DFT results

HSE06@PBE predicts that rhombohedral K₂O₃Sn₂ in R3̄m has a calculated smallest valence-to-conduction band gap at the same k-point of 1.889 eV.
HSE06@PBE gives CdGe₂O₇Sn in C2 (-1% uniaxial deformation along [100]) a calculated smallest valence-to-conduction band gap at the same k-point of 3.845 eV.
GGA-PBE predicts that Ti8Mn2NiCu in P4/mmm has a magnetization M of 0.00 μ_B/atom.
GGA-PBEsol predicts that AgCu₃O₂ in R3̄m (remark: doubtful) has a static k value of 11.2.
r²SCAN predicts that HfO₈Zr₃ in P4/mmm (at a pressure of 7.5 GPa) has a calculated Eg of 4.01 eV.
PBE+D3(BJ) gives Hf2ZrSe3Te3 in P3m1 an electronic DOS in a window of about ±0.2 eV centered on the Fermi energy of 0.238 states/eV per atom, an isotropic shear modulus μ (Hill approximation) of 23.58 GPa, a Young's modulus (Voigt–Reuss–Hill average) of 56.55 GPa, a C11 of 84.05 GPa, a C12 of 14.73 GPa and a C13 of 11.41 GPa.
PET-OMat-S (machine-learned potential) predicts that NbMoS2Se2 in P-6m2 (remark: doubtful: it includes the strain energy of another functional's geometry) has a formation energy per atom of -0.85 eV/atom.
PET-OMat-S (machine-learned potential) gives AgW in R3̄m a formation energy per atom of 0.61 eV/atom.